{"formula": "Ba2Rh3Cd", "sg": "R-3m", "xc": "derived from r2SCAN and from Eliashberg theory (on PBEsol's linear response)", "thermodynamic critical field Hc at 0 K [mT]": 6}
{"formula": "MoTcZn", "sg": "I4mm, No. 107", "xc": "derived from r2SCAN and from Eliashberg theory (on PBEsol's linear response)", "thermodynamic critical field Hc at 0 K [mT]": 202}